Simulation summary

InGaZnO4 quenched into the amorphous state at 270 K ps⁻¹, Ga atom (bonded to 4 O at 1.80 to 1.92 Å), defect-free, quenched sample 5 by r²SCAN with semicore states (remark: such values missed their lab check; a learned potential made the glass; the sign means little, as η is near 1) → ⁷¹Ga QCC (C_Q) -17.4 MHz
amorphous ternary oxide containing indium and gallium in a mole ratio of 3 to 1, Ga atom (bonded to 5 O at 1.88 to 1.98 Å), defect-free, quenched sample 3 by r²SCAN with semicore states (remark: such values missed their lab check; a learned potential made the glass) → ⁷¹Ga QCC (C_Q) 7.8 MHz
amorphous mixed oxide of indium, gallium and zinc in the atomic proportions 1:3:6, Ga atom (neighbours O at 1.79, 1.89 and 1.90 Å; H at 1.62 Å; nearest metal Zn at 3.10 Å; 1.62 Å from the defect) at an O vacancy holding two H (charge 0; as two H on metals; the missing O was bonded to 1 Ga and 3 Zn; nearest metals Ga at 1.9 Å, Zn at 2.0 Å, Zn at 2.0 Å, Zn at 2.3 Å and Ga at 3.4 Å) by r2SCAN (remark: such values missed their lab check; a learned potential made the glass; the sign means little, as η is near 1) → ⁷¹Ga QCC (C_Q) -14.4 MHz, electric field gradient asymmetry parameter 0.96
Ga2O3 in the amorphous state, Ga atom (bonded to 5 O at 1.90 to 2.00 Å), defect-free, quenched sample 3 by LAK on r²SCAN geometries (remark: such values missed their lab check; a learned potential made the glass) → ⁷¹Ga QCC (C_Q) 13.3 MHz
amorphous mixed oxide of indium, gallium and zinc in the atomic proportions 5:1:6, Ga atom (bonded to 4 O; 3.29 Å from the defect) at interstitial H (charge -1; as H on metal; nearest metals Zn at 1.9 Å, In at 2.0 Å, In at 2.2 Å, Zn at 3.2 Å and Ga at 3.3 Å) by LAK on r²SCAN geometries (remark: such values missed their lab check; a learned potential made the glass; usually not the lowest form at this charge) → ⁷¹Ga QCC (C_Q) 17.9 MHz
amorphous mixed oxide of indium, gallium and zinc in the atomic proportions 1:4:1, Ga atom (bonded to 4 O; 2.93 Å from the defect) at an O vacancy holding two H (charge 0; as two H on metals; the missing O was bonded to 1 In and 2 Ga; nearest metals Ga at 2.1 Å, Ga at 2.4 Å, In at 2.5 Å, Ga at 2.9 Å and Ga at 3.3 Å) by LAK on r²SCAN geometries (remark: such values missed their lab check; a learned potential made the glass) → ⁷¹Ga QCC (C_Q) -11.4 MHz
amorphous mixed oxide of indium, gallium and zinc in the atomic proportions 2:2:1, Ga atom (bonded to 4 O at 1.80 to 1.93 Å), defect-free, quenched sample 1 by r²SCAN with semicore states (remark: such values missed their lab check; a learned potential made the glass) → ⁷¹Ga QCC (C_Q) 26.1 MHz
amorphous In-Ga-Zn oxide (In:Ga:Zn = 1:3:2), Ga atom (bonded to 4 O; 3.01 Å from the defect) at interstitial H (charge -1; as a hydroxyl; nearest metals Zn at 2.2 Å, Ga at 2.5 Å, Ga at 2.7 Å, In at 2.8 Å and Ga at 3.0 Å) by r2SCAN (remark: such values missed their lab check; a learned potential made the glass; it may ionize in a larger cell; metals trap two of the electrons, and in HSE06 such forms are almost never as stable as charge +1; includes a lasting rearrangement of the glass) → ⁷¹Ga QCC (C_Q) -17.6 MHz, electric field gradient asymmetry parameter 0.47
amorphous ternary oxide containing gallium and zinc in a mole ratio of 5 to 1, Ga atom (bonded to 5 O; to 4 O without the defect; 3.61 Å from the defect) at an O vacancy (charge +2; the missing O was bonded to 4 Ga; nearest metals Ga at 1.9 Å, Ga at 2.1 Å, Ga at 2.2 Å, Ga at 2.4 Å and Ga at 3.6 Å) by r2SCAN (remark: such values missed their lab check; a learned potential made the glass; the sign means little, as η is near 1) → ⁷¹Ga QCC (C_Q) -15.4 MHz, electric field gradient asymmetry parameter 0.90
amorphous mixed oxide of indium, gallium and zinc in the atomic proportions 1:1:2, Ga atom (bonded to 4 O at 1.82 to 1.91 Å), defect-free, quenched sample 5 by HSE06 on r²SCAN geometries (remark: such values missed their lab check; a learned potential made the glass) → ⁷¹Ga QCC (C_Q) 18.3 MHz
amorphous In-Ga-Zn oxide (In:Ga:Zn = 2:1:1), Ga atom (bonded to 4 O; 3.82 Å from the defect) at interstitial H (charge +1; as a hydroxyl; nearest metals Ga at 2.4 Å, In at 2.7 Å, In at 2.8 Å, Ga at 2.9 Å and Zn at 3.0 Å) by r2SCAN (remark: such values missed their lab check; a learned potential made the glass) → ⁷¹Ga QCC (C_Q) 8.1 MHz, electric field gradient asymmetry parameter 0.73
amorphous mixed oxide of indium, gallium and zinc in the atomic proportions 3:2:1, Ga atom (bonded to 4 O; 3.75 Å from the defect) at an O vacancy holding one H (charge -1; as H on metal; the missing O was bonded to 2 In and 1 Zn; nearest metals In at 2.0 Å, Zn at 2.3 Å, In at 2.5 Å, Ga at 2.8 Å and Ga at 3.4 Å) by r2SCAN (remark: such values missed their lab check; a learned potential made the glass; it may ionize in a larger cell; metals trap two of the electrons, and in HSE06 such forms are almost never as stable as charge +1) → ⁷¹Ga QCC (C_Q) 29.1 MHz, electric field gradient asymmetry parameter 0.29
amorphous mixed oxide of indium, gallium and zinc in the atomic proportions 2:3:1, Ga atom (bonded to 4 O; 3.96 Å from the defect) at an O vacancy holding one H (charge +1; as H on metal; the missing O was bonded to 1 In, 2 Ga and 1 Zn; nearest metals Ga at 2.0 Å, Ga at 2.2 Å, Zn at 2.2 Å, In at 2.6 Å and Ga at 2.9 Å) by LAK on r²SCAN geometries (remark: such values missed their lab check; a learned potential made the glass; includes a lasting rearrangement of the glass) → ⁷¹Ga QCC (C_Q) 16.6 MHz
amorphous mixed oxide of indium, gallium and zinc in the atomic proportions 1:2:1, Ga atom (bonded to 5 O; 4.00 Å from the defect) at an O vacancy holding one H (charge -1; as H on metal; the missing O was bonded to 3 Ga; nearest metals Ga at 1.4 Å, Zn at 2.0 Å, Ga at 2.3 Å, Zn at 3.0 Å and Ga at 3.2 Å) by r2SCAN (remark: such values missed their lab check; a learned potential made the glass; metals trap two of the electrons, and in HSE06 such forms are almost never as stable as charge +1) → ⁷¹Ga QCC (C_Q) -26.8 MHz, electric field gradient asymmetry parameter 0.65
amorphous mixed oxide of indium, gallium and zinc in the atomic proportions 3:1:2, Ga atom (bonded to 4 O at 1.80 to 1.87 Å), defect-free, quenched sample 3 by r²SCAN with semicore states (remark: such values missed their lab check; a learned potential made the glass) → ⁷¹Ga QCC (C_Q) 10.4 MHz